DFT results

We ran r²SCAN on HSE06 geometries on Sr_Hf-W_Hf in monoclinic hafnium oxide (charge +1, spin 1/2, about C1 symmetry, nucleus: Hf with 7 O at 2.01 to 2.49 Å, 2.03 Å from the atom with the most spin) (remark: this charge is never the stable one; the isotropic part lacks core polarization) and found that its ¹⁷⁷Hf Fermi contact hyperfine interaction is -20.3 MHz and its ¹⁷⁷Hf dipolar HFC A_dip (A∥ = A_iso + 2A_dip) is -0.80 MHz.